Simulation summary

| crystal | space group | case | functional | remark | result |
|---|---|---|---|---|---|
| V_O in amorphous In-Ga-Zn-O (In:Ga:Zn = 5:1:6 at. ratio) | - | number of atoms: 162, sample index: 7, Fermi level: CBM, reference: ½O2 | DD-PBE0 | a learned potential made the glass; not checked against measurements | formation energy at the most stable site (charge 0) 2.35 eV |
| aluminum (Al) | Fm-3m | substrate-free layer, 0.23 nm thick, parallel to the (111) plane, 1 monolayer, 300 K, transport along [10-1] | PBEsol on rescaled r2SCAN geometries | not checked against measurements | ballistic conductance per width (Fermi level shifted by -0.2 eV) 6.12 G₀/nm; ballistic conductance per width (Fermi level shifted by -0.1 eV) 6.38 G₀/nm; ballistic conductance per width (Fermi level shifted by +0.1 eV) 6.42 G₀/nm; ballistic conductance per width (Fermi level shifted by +0.2 eV) 6.35 G₀/nm |
| TiN (100), bare | - | reaction Ru(EtCp)2 → C14H17Ru* + H* (by C-H scission, on the surface's metal atoms; Ru(EtCp)2 = bis(ethylcyclopentadienyl)ruthenium) at a full inhibitor layer of benzotriazole (bound by benzotriazole → C6H4N3* + ½ H2; 5.0 per nm²), in-plane cell area 1.78 nm² | optB88-vdW//r2SCAN+rVV10 | not checked against measurements; from a constrained structure, not a true saddle | transition-state energy (relative to the separated reactants) 4.39 eV; activation barrier (from the adsorbed state) 5.28 eV; shift of the transition-state energy by the inhibitor (inhibited less uninhibited surface, each at its best site) 4.18 eV |
| tetragonal (P42/nmc) phase of HfO2 doped with Zn on 9.38% of cation sites, with 4.69% of the O sites vacant for charge compensation | - | 0 GPa, Hf29Zn3O61 quasirandom supercell, single configuration | r2SCAN+rVV10 | this method missed its lab check; the tetragonal cell is distorted, and is tetragonal only on average | energy relative to the polar Pca21 phase -31.2 meV per formula unit |
| bare W(110) | - | reaction HfCp2Cl2 → Hf(C5H5)2Cl* + Cl* (HfCp2Cl2 = dichlorobis(cyclopentadienyl)hafnium) at a full inhibitor layer of (dimethylamino)trimethylsilane (bound by SiMe3(NMe2) → SiC5H14N* + ½ H2; 2.0 per nm²), less one molecule per cell,, 1.48 nm² cell, gas at 10 Pa | transition-state theory on rev-vdW-DF2//r2SCAN+rVV10 | not checked against measurements; the product can fall back, so it assumes a further step that takes 1 s; with estimated vibrations | log10 of the net rate per site in s⁻¹, ignoring competing reactions (150 °C) 4.1; log10 of the net rate per site in s⁻¹, ignoring competing reactions (250 °C) 3.0; log10 of the net rate per site in s⁻¹, ignoring competing reactions (350 °C) 0.2 |
| monoclinic zirconia | P21/c | Cd on the Zr site, charge -2, atom: O with 2 Zr at 1.97 to 2.07 Å and 1 Cd at 2.20 Å, 2.2 Å from the defect | r2SCAN ΔSCF | such values missed their lab check | core-level O 1s binding-energy shift (relative to the same site in the perfect crystal) -0.81 eV; core-level O 1s binding-energy shift (relative to the mean over O's sites in the perfect crystal) -1.03 eV; initial-state part of the O 1s shift (relative to the same site in the perfect crystal) -0.75 eV; final-state (screening) part of the O 1s shift (relative to the same site in the perfect crystal) -0.06 eV |
| CH3CH2CH2CH3 adsorbed on Al-terminated γ-TiAl(110) | - | - | rev-vdW-DF2 | this method missed its lab check on binding energies | harmonic free energy of adsorption at 10 Pa (200 °C) 0.77 eV; harmonic free energy of adsorption at 10 Pa (300 °C) 0.99 eV; harmonic free energy of adsorption at 10 Pa (400 °C) 1.21 eV |
| amorphous InGaZnO_x (In/Ga/Zn molar ratio 2/1/1) | - | In atom (bonded to 5 O at 2.03 to 2.31 Å), non-defective cell, melt-quench realization 1 | LAK on r2SCAN geometries | such values missed their lab check, which had only other elements; a learned potential made the glass | quadrupole coupling C_Q of ¹¹⁵In -117 MHz |
| an O vacancy near the interface of amorphous HfO2 on amorphous InGaZn4O7 | - | 0.6 Å into the amorphous InGaZn4O7 from interface 1, total charge 0, reaction: the O vacancy + H2 → 2 H on its cations | HSE06 | one path at one site in one model; the H2 is bound to the site; the products have a lower arrangement; not checked against measurements | reverse barrier 1.39 eV |
| magnesium-doped GaAs (F-43m) with a dopant concentration of 8.1×10²⁰ atoms/cm³ (3.7% of the gallium replaced) | - | regularly spaced neutral dopants, constrained to the pristine r2SCAN cell, no SO coupling | r2SCAN | not checked against measurements | Fermi level below the valence band edge (undoped host with as many holes in jellium) 0.251 eV |
| hydroxylated (0001) surface of α-Al2O3 with a bridging OH density of 15.3 nm⁻² | - | surface O atom (bonded to Al, and to B of the adsorbate; 0.3 Å above the adsorbate-free surface's top heavy atom) beside the adsorbed product of the step O-H* + BCl3 → O-BCl2* + HCl, adsorbed at an areal density of 0.73/nm² | PBEsol ΔSCF on r2SCAN+rVV10 geometries | its lab check passed, but had no case like this; the product may have lower forms | core-level O 1s binding energy (from the vacuum level of the adsorbate-free surface, calibrated to one measured line) 536.24 eV; core-level O 1s binding-energy shift (relative to the substrate's own line) 1.90 eV |
| silicon (Si) | - | C interstitial, charge +1, spin 1/2, about C2v symmetry, nucleus: Si with 4 Si at 2.34 to 2.36 Å, 3.29 Å from the atom with the most spin, mean of 4 alike | PBEsol on HSE06 geometries | another electronic state than HSE06's | net spin on the atom (in its Voronoi cell) 0.023 electrons |
| α-calcium | - | r2SCAN lattice parameters and atomic positions | LAK | - | product ρλ of resistivity and mean free path (constant mean free path) 14.1 ×10⁻¹⁶ Ω m² |
| gas-phase dissociation YCl3(NHMe2) → YCl2(NHMe2) + Cl | - | - | r2SCAN-D4//ωB97X-D3(BJ) | not checked against measurements | bond dissociation energy at 0 K 5.69 eV |
| gallium phosphide (GaP) | F-43m | coherent (111) twin boundary, twinned by rotation, polarity preserved | LDA on r2SCAN geometries | - | step in an electron's potential energy across the fault (going towards the cation face) -0.010 eV |
| 4H-silicon carbide | - | C–P defect pair (C_i–P_Si), 4H polytype, charge 0, Cs symmetry, local vibrational mode: the 4th highest of 4, mostly of atoms other than the defect's C and P, in a phonon gap | r2SCAN | - | share of the mode's kinetic energy (on a C 1.83 Å from the defect's P) 0.27; share of the mode's kinetic energy (on a nearby C) 0.24; share of the mode's kinetic energy (on the defect's P) 0.06; share of the mode's kinetic energy (on a C 1.40 Å from the defect's C) 0.03; share of the mode's kinetic energy (on the defect's C) 0.03; share of the mode's kinetic energy (on a Si 1.99 Å from the defect's C) 0.03 |
| single In_Al defect 2.8 Å beneath the Al-terminated RuAl(100) surface | - | - | r2SCAN+rVV10 on rescaled rev-vdW-DF2 geometries | the same calculation in rev-vdW-DF2 missed its lab check on pure metals | substitution energy (In taken from gaseous InH3 minus 3/2 H2, Al returned to solid Al) -0.05 eV; segregation energy (from the like site 5.8 Å deep, negative if this site is favored) -0.10 eV |
| Si3N4 in the amorphous state | - | one Ar atom, min.-energy site, 1 cell, d(center–nearest atom) = 2.66 Å in pristine glass, min. contact d(Ar···N) = 2.79 Å | PBE0-D3(BJ) on r2SCAN+rVV10 geometries | not checked against measurements; a learned potential made the glass | solution energy (from the free gas, negative if bound) 0.92 eV |
| reaction Al(acac)(CH3)2* → Al(acac)(CH3)* + CH3* on Rh(111) | - | acac: acetylacetonate | r2SCAN+rVV10//rev-vdW-DF2 | the same calculation in rev-vdW-DF2 missed its lab check; a bond is so stretched that an adsorbate may be little more than its pieces; the slab's lower magnetic state isn't used | activation barrier from the adsorbed reactant 0.01 eV |
| a free-standing (-201) film of 6 cation layers cut from β (C2/m) Ga2O3 | - | indexed on a 12.2 × 3.0 × 5.8 Å cell, 2×1 cell, with 4 H2O taken up on each face per 45 Å² cell | PBEsol on r2SCAN+rVV10 geometries | the same calculation in r2SCAN+rVV10 missed its lab check | surface energy (mean of both faces, relative to the crystal and free H2O at 0 K) -0.75 J/m2; energy change from the bare film (per H2O taken up, negative if favorable) -1.165 eV |
| zirconium-alloyed rutile TiO2 containing 1 Zr in place of Ti per 8 formula units | - | (101) film coherently strained to IrO2, space group P-1 | PBEsol | not checked against measurements; for one orientation of the dopants | strain energy relative to the stress-free cell 29.2 meV per formula unit; mean in-plane stress (positive if tensile) -6.8 GPa; strain imposed on the film's plane through the basal lattice constant (positive if tensile) -3.49 %; strain imposed on the film's plane through lattice constant c (positive if tensile) 5.83 % |
| the aqueous cleavage of the Hf-O bond of Hf(OH)3-OTi(OH)3 (a cluster model of doped or mixed HfO2) by HF with H3O⁺ | - | 3 further explicit waters, etchant at 1 mol/L, its parts already together, a path on which the metal first binds the new group | LC-ωPBE-D3(BJ)/SMD//B3LYP-D4 | this method missed its lab check; no saddle was found, so a constrained structure stands in for it; includes the metal's uptake of water; the metal may hold too few waters; forms with a further bridge, which can be much lower, were left out | Gibbs energy of the third transition state relative to the separated reactants (Hf-O breaks, 25 °C) -57.5 kJ/mol |
| AlMe3 adsorbed on α-cristobalite SiO2(101) with 4.9 F per nm² | - | molecularly adsorbed at 0.61 per nm² | r2SCAN+rVV10 | not checked against measurements | adsorption energy (against half a free Al2Me6 molecule) 0.03 eV |
| reaction AsS2(g) + e⁻ → AsS⁺(g) + S⁻(g) + e⁻ | - | - | B2GP-PLYP-D3(BJ)//ωB97X-D3(BJ) | not checked against measurements | thermochemical threshold energy at 0 K 8.39 eV |